DFT results

## Ca4In2Ga2P3N in I4mm
DFT-PBEsol results
energy of mixing from Ca2InGaN2 and Ca2InGaP2 in the P4mm structure: 46.23 meV/atom